Calculated properties

formula & case & method & remark & σ of the vertical level E − EV over sites, q = 0 → +1 [eV] \\
\hline
a-Sr₂₀Ti₂₀O₆₀ & substitutional chlorine impurity at the oxygen site & HSE06 & this method missed its lab check; a learned potential made the glass & 0.25 \\